Task: estimate the r2SCAN+rVV10 result for a surface Ir atom (bonded to 9 Ir, and to F of the adsorbate; level with the adsorbate-free surface's top heavy atom; one of 2 alike) beside reacted F2 (split into 2 × F (on Ir)) on bare Ir(111) surface (coverage = 0.98/nm2) (remark: other products may be lower).
Answer: shortest Ir–Ir bond 2.68 Å, d_max(Ir–Ir) 2.77 Å and interatomic distance of the Ir-F bond (substrate to adsorbate) 1.93 Å